Calculated properties

When atomic Cl adsorbed on α-cristobalite SiO2(101) with 4.9 Si-CH3 per nm² (coverage 0.61 per nm², reacted: on 1 Si, CH3 came loose from the slab, and in the surface 1 Si-C bond opened) is calculated with r2SCAN+rVV10 (remark: not checked against measurements; other products may be lower), the energy of reactive adsorption from the gas phase, negative for exothermic adsorption is -1.23 eV.

When MoCl$_{5}$ precursor or reactant on an unpassivated monoclinic HfO$_{2}$(-111) surface (coverage 0.76 per nm², reacted: split into MoCl4 (on Hf and O) and Cl (on Hf), 1 Mo-Cl bond opened) is calculated with rev-vdW-DF2//r2SCAN+rVV10 (remark: not checked against measurements; other products may be lower), the energy of reactive adsorption from the gas phase, negative for exothermic adsorption is -4.08 eV.

When Ta(NMe2)5 adsorbed on Si(100)-(2×1), with one F on each dimer atom (coverage 0.85 per nm², reacted: split into TaC8H24N4F (with F from the surface, unbound) and C2H6N (on Si), 1 Ta-N bond opened) is calculated with ωB97M-V//r2SCAN+rVV10 (remark: not checked against measurements; other products may be lower), the energy of reactive adsorption from the gas phase, negative for exothermic adsorption is -1.71 eV.